Q: What does HSE06 give for Sr on the Hf site adjacent to W on the Hf site in monoclinic hafnium oxide (charge +1, spin 1/2, about C1 symmetry, nucleus: Sr with 7 O at 2.33 to 2.47 Å, part of the defect, 2.37 Å from the atom with the most spin) (remark: this charge is never the stable one)?
A: The f-orbital spin population in the atom's PAW sphere is 0.002 electrons.